[DFT (r2SCAN)] CaZr2Zn6 (P6/mmm): permittivity at 633 nm (ε1) = -5.3, permittivity at 633 nm (ε2) = 15
[r²SCAN+U] monoclinic UTlCl₆ (C2/m): mean Bader basin volume (Tl) = 33.8 Å³, mean Bader basin volume (U) = 17.3 Å³, mean Bader basin volume (Cl) = 33.0 Å³